Calculated properties

Crystal & Space group & Case & Theory & Remark & γ_surf [J/m²] \\
\hline
monoclinic TlHfS2F & #11 & (100) face, 15.0-Å-thick slab & LDA & doubtful: it includes the strain energy of another functional's geometry & 0.23 \\
tetragonal FeRhPd & #129 & (110) face, 3.8-Å-thick slab & PBEsol & - & 2.38 \\